Calculated properties

compound	symmetry	case	functional	remark	binding energy Eb between the vacancy and the H interstitial (zero-point vibrations omitted, positive if binding is favourable) [eV]	energy released when the vacancy captures an interstitial H atom (positive if exothermic, with r²SCAN zero-point correction) [eV]
niobium boride (NbB₂)	P6/mmm, no. 191	V_B–H complex, H next to 1 B	RPBE on rescaled r2SCAN geometries	not checked against measurements; the real crystal is probably full of vacancies, unlike this ideal one	1.50	1.52